Computed values

## FeRuSi in Pnma, No. 62
isotropic Eliashberg theory in PBEsol results
isotropic Eliashberg T_c: 0.0 K

## B3Ru7 in P63mc, No. 186
isotropic Eliashberg theory in PBEsol results
isotropic Eliashberg T_c: 13.8 K
expt.: superconducting temperature = 2.58 K

## AlTiMo3N6 in P6322
isotropic Eliashberg theory in PBEsol results
isotropic Eliashberg T_c: 9.9 K